{"formula": "SnZr₂O₅", "sg": "P2₁/m", "xc": "r²SCAN+rVV10", "net spin moment [μ_B/atom]": 0.00}
{"formula": "In₃Ge₂", "sg": "Pm-3m", "xc": "r2SCAN meta-GGA", "ΔH_f [eV atom⁻¹]": 0.27}